Computed values

Task: estimate the HSE06 result for Ir4Pt6Ni2CuAu3 (space group P1) (at 6 GPa).
Answer: computed bandgap 0.00 eV

Q: What does HSE06+D3(BJ) give for C₂H₆Hg (space group P2₁/c)?
A: The computed bandgap is 5.07 eV.